Computed values

Formula; Space group; Method; Result
Ni3AuN; #47; r2SCAN meta-GGA; "principal EFG component V_zz at the Au site -3.52 ×10²¹ V/m²; EFG asymmetry (Au) 0.20; modulus of the gold nuclear quadrupole coupling e²Qq/h 46.6 MHz; highest pure quadrupole resonance frequency of gold 23.4 MHz"
La2IrIn; #63; r2SCAN meta-GGA; "principal EFG component V_zz at the Ir site -49.6 ×10²¹ V/m²; EFG asymmetry (Ir) 0.13"
SnIrS; #14; r2SCAN meta-GGA; "principal EFG component V_zz at the Ir site 17.7 ×10²¹ V/m²; EFG asymmetry (Ir) 0.35; modulus of the iridium nuclear quadrupole coupling e²Qq/h 350 MHz; highest pure quadrupole resonance frequency of iridium 179 MHz"
C12H9AuCl3N3; #2; r²SCAN+rVV10; "principal EFG component V_zz at the Au site -17.6 ×10²¹ V/m²; EFG asymmetry (Au) 0.05; modulus of the gold nuclear quadrupole coupling e²Qq/h 232 MHz; highest pure quadrupole resonance frequency of gold 116 MHz"
VRhAu; #63; r2SCAN meta-GGA; "principal EFG component V_zz at the Au site -16.0 ×10²¹ V/m²; EFG asymmetry (Au) 0.44; modulus of the gold nuclear quadrupole coupling e²Qq/h 211 MHz; highest pure quadrupole resonance frequency of gold 109 MHz"
La5InSi2; #140; r2SCAN meta-GGA; "principal EFG component V_zz at the In site 2.48 ×10²¹ V/m²; EFG asymmetry (In) 0.00; modulus of the indium nuclear quadrupole coupling e²Qq/h 46.4 MHz; highest pure quadrupole resonance frequency of indium 7.73 MHz"
IrAl2; #62; r2SCAN meta-GGA; "principal EFG component V_zz at the Ir site -24.8 ×10²¹ V/m²; EFG asymmetry (Ir) 0.10; modulus of the iridium nuclear quadrupole coupling e²Qq/h 490 MHz; highest pure quadrupole resonance frequency of iridium 245 MHz"
Ti4FeIr; #123; r2SCAN meta-GGA; "principal EFG component V_zz at the Fe site -0.16 ×10²¹ V/m²; principal EFG component V_zz at the Ir site -6.30 ×10²¹ V/m²; EFG asymmetry (Ir) 0.00; modulus of the iridium nuclear quadrupole coupling e²Qq/h 124 MHz; highest pure quadrupole resonance frequency of iridium 62.2 MHz"
SrPtZn2Ga; #44; r2SCAN meta-GGA; "principal EFG component V_zz at the Pt site 12.6 ×10²¹ V/m²; EFG asymmetry (Pt) 0.17"
Pd4AuBi; C2/m; r2SCAN meta-GGA; "principal EFG component V_zz at the Au site 15.4 ×10²¹ V/m²; EFG asymmetry (Au) 0.12; modulus of the gold nuclear quadrupole coupling e²Qq/h 203 MHz; highest pure quadrupole resonance frequency of gold 102 MHz"
Ir2ZnSn; #139; r2SCAN meta-GGA; "principal EFG component V_zz at the Ir site 15.5 ×10²¹ V/m²; EFG asymmetry (Ir) 0.00; modulus of the iridium nuclear quadrupole coupling e²Qq/h 305 MHz; highest pure quadrupole resonance frequency of iridium 152 MHz"
AuHfN; #59; r2SCAN meta-GGA; "principal EFG component V_zz at the Au site 37.6 ×10²¹ V/m²; EFG asymmetry (Au) 0.16; modulus of the gold nuclear quadrupole coupling e²Qq/h 497 MHz; highest pure quadrupole resonance frequency of gold 249 MHz; principal EFG component V_zz at the Hf site 21.3 ×10²¹ V/m²"
TiPd3Au; #2; r2SCAN meta-GGA; "principal EFG component V_zz at the Au site 8.34 ×10²¹ V/m²; EFG asymmetry (Au) 0.71"
Y3AuGa3; #12; r2SCAN meta-GGA; "principal EFG component V_zz at the Au site 21.9 ×10²¹ V/m²; EFG asymmetry (Au) 0.20; modulus of the gold nuclear quadrupole coupling e²Qq/h 289 MHz; highest pure quadrupole resonance frequency of gold 146 MHz"
Ba8Sr6Pt; R-3; r2SCAN meta-GGA; "principal EFG component V_zz at the Sr site -0.79 ×10²¹ V/m²; modulus of the strontium nuclear quadrupole coupling e²Qq/h 5.86 MHz; highest pure quadrupole resonance frequency of strontium 0.951 MHz; principal EFG component V_zz at the Pt site -4.75 ×10²¹ V/m²; EFG asymmetry (Pt) 0.00"
YPtCu; Cmcm; r2SCAN meta-GGA; "principal EFG component V_zz at the Pt site 15.6 ×10²¹ V/m²; EFG asymmetry (Pt) 0.79"